Calculated properties

[DFT (r2SCAN)] Nd6RhTe5 (C2/m) (remark: 4f moments left out; the magnetic order is undecided): largest atomic moment = 0.10 μB, magnetisation = 0.03 T, size of the spin polarisation at Fermi level = 63 %, lead of parallel spins over the best other order = 2 meV per magnetic atom
[r²SCAN+U] monoclinic Y2V3O9 (P21): largest atomic moment = 0.82 μB, magnetisation = 0.22 T, lead of parallel spins over the best other order = 2 meV per magnetic atom
[r²SCAN+U] beta-VTeO4 (P21/c) (remark: the magnetic order is undecided): largest atomic moment = 0.70 μB, magnetisation = 0.14 T, lead of parallel spins over the best other order = 0.0 meV per magnetic atom
[DFT (r2SCAN)] hexagonal Hf2NbMn3 (P63/mmc): largest atomic moment = 2.97 μB, magnetisation = 0.00 T, size of the spin polarisation at Fermi level = 0.00 %, lead of parallel spins over the best other order = -29 meV per magnetic atom
[r²SCAN+rVV10] tetragonal MoIn7Ga8Sb16 (I-42m): largest atomic moment = 2.07 μB, magnetisation = 0.03 T, lead of parallel spins over the best other order = 6 meV per magnetic atom
[DFT (r2SCAN)] monoclinic CuHgF5 (C2/m): largest atomic moment = 1.13 μB, magnetisation = 0.00 T, lead of parallel spins over the best other order = -168 meV per magnetic atom
[DFT (r2SCAN)] rhombohedral CaMg2Ni9 (R-3m): largest atomic moment = 0.55 μB, magnetisation = 0.29 T, size of the spin polarisation at Fermi level = 50 %, lead of parallel spins over the best other order = 18 meV per magnetic atom
[r²SCAN+U+rVV10] LiNbO3-type manganese metastannate: largest atomic moment = 4.16 μB, magnetisation = 0.00 T, lead of parallel spins over the best other order = -18 meV per magnetic atom
[DFT (r2SCAN)] tetragonal UPt3B (P4mm) (remark: the magnetic order is undecided): largest atomic moment = 2.07 μB, magnetisation = 0.35 T, size of the spin polarisation at Fermi level = 14 %
[hybrid DFT (HSE06)] triclinic Gd7Ni8AlO16 (P-1) (remark: the magnetic order is undecided): largest atomic moment = 6.87 μB, magnetisation = 0.98 T, lead of parallel spins over the best other order = -5 meV per magnetic atom
[DFT (r2SCAN)] tetragonal Fe4Al3Ge (P4/mmm): largest atomic moment = 2.17 μB, magnetisation = 0.00 T, size of the spin polarisation at Fermi level = 0.00 %, lead of parallel spins over the best other order = -26 meV per magnetic atom
[DFT (r2SCAN)] trigonal SrGaIrO6 (P312) (remark: the magnetic order is undecided): largest atomic moment = 0.68 μB, magnetisation = 0.00 T